First-principles data

- Li2 O13 Ti6 (No. 12), point defect In$_{\mathrm{Ti}}$ (site 2 of 3), substitution level 1/12: PBEsol (remark: doubtful: the cell isn't fully relaxed) net spin moment of the cell 1 μB, largest spin moment on one atom 0.451 μB
- Al1 F6 Ir1 (No. 148), neutral point defect V$_{\mathrm{Ir}}$, 32-site supercell: r2SCAN+D3(BJ) net spin moment of the cell 3 μB, largest spin moment on one atom 0.544 μB
- As1 Ca1 Mn2 N1 (No. 63), neutral point defect V$_{\mathrm{As}}$, 30-site supercell: PBEsol (remark: doubtful) net spin moment of the cell 0.003 μB, largest spin moment on one atom 2.189 μB
- ordered Mg$_{0.25}$Cd$_{0.75}$Te (No. 121), point defect In$_{\mathrm{Cd}}$ (site 1 of 2), substitution level 1/12: HSE06 (remark: doubtful) net spin moment of the cell 1 μB
- Ge1 La2 O9 Zr2 (No. 12), point defect N$_{\mathrm{O}}$ (site 3 of 7), substitution level 1/18: r2SCAN net spin moment of the cell 1 μB, largest spin moment on one atom 0.624 μB
- Mg3 O8 V2 (No. 166), point defect Ti$_{\mathrm{V}}$, substitution level 1/4: optB86b-vdW+U net spin moment of the cell 1.001 μB, largest spin moment on one atom 0.171 μB
- Sb2 Sn1 Zn1 (No. 122), tin-site vanadium, x_V = 10%: PBEsol (remark: doubtful: the moment doesn't fit the electron count, so bands are partly filled on this k-mesh) net spin moment of the cell 1.75 μB, largest spin moment on one atom 1.830 μB
- CdZn5S5Se (R3), neutral Cu interstitial, 24-atom cell: r2SCAN (remark: doubtful) net spin moment of the cell 0.333 μB, largest spin moment on one atom 0.052 μB
- Ca1 Cs1 I3 (No. 167), neutral point defect I$_{\mathrm{i}}$, 30-site supercell: TM net spin moment of the cell 1 μB
- AlSBr (C2/m), Ge substituting for Al, 1 in 12: rVV10 net spin moment of the cell 1 μB, largest spin moment on one atom 0.172 μB
- TiSi2-type RuAl$_{2}$, point defect Nb$_{\mathrm{Ru}}$, substitution level 1/8: r2SCAN+rVV10 (remark: doubtful: the moment doesn't fit the electron count, so bands are partly filled on this k-mesh) net spin moment of the cell 2.885 μB, largest spin moment on one atom 1.021 μB
- Cr1 S3 Sb1 (No. 62), point defect Br$_{\mathrm{S}}$ (next to 2 Cr and 1 Sb), substitution level 1/24: r2SCAN (remark: doubtful: the moment doesn't fit the electron count, so bands are partly filled on this k-mesh) net spin moment of the cell 24.56 μB, largest spin moment on one atom 2.953 μB